Computed values

Task: estimate the HSE06 on r2SCAN geometries result for an O atom (bonded to 1 In, 1 Ga and 1 Zn; 3.62 Å from the defect) at interstitial H (charge -1; as a hydroxyl; nearest metals In at 2.5 Å, Ga at 2.6 Å, In at 2.8 Å, In at 2.8 Å and Zn at 2.9 Å) in a-InGaZnO₄ (low density, 5.53 g/cc) (remark: such values missed their lab check; a learned potential made the glass; it may ionize in a larger cell; metals trap two of the electrons, and in HSE06 such forms are almost never as stable as charge +1).
Answer: quadrupole coupling C_Q of ¹⁷O 4.50 MHz